DFT results

Task: estimate the r2SCAN+rVV10 result for intralayer Pt interstitial in free-standing monolayer 2H-WSe2 (remark: the same atoms are lower as another defect; not checked against measurements).
Answer: formation energy when neutral (from fcc Pt) 4.41 eV